First-principles data

## rhombohedral ordered LiTa0.5Nb0.5O3 (R-3)
GGA-PBE results
bulk modulus B: 143 GPa

## TiPdSi (F-43m)
GGA-PBEsol results
bulk modulus B: 159 GPa

## theophrastite (H2NiO2)
vdW-DF-C09 results
bulk modulus B: 87 GPa
measured: bulk modulus = 88 GPa

## cubic CuZn (Pm-3m), constrained to the AuZn lattice
GGA-PBE results
bulk modulus B: 29 GPa
measured: unstrained CuZn (phase not stated): bulk modulus = 116.2 GPa (293 K, cubic, from single-crystal elastic constants)

## trigonal NbSiC2 (P3m1)
PET-MAD-S 1.6 (machine-learned potential) results
bulk modulus B: 198 GPa

## Ti3Zn (Pm-3m), on the lattice of Ti3Au
r2SCAN meta-GGA results
bulk modulus B: 100 GPa

## Hf2Sn3O10 (Cmmm)
GGA-PBE results
bulk modulus B: 185 GPa

## rock-salt tin(II) telluride (Fm-3m)
AM05 results
bulk modulus B: 46 GPa
measured: bulk modulus = 45.7 GPa (cubic, single crystal, 80 K, from single-crystal elastic constants)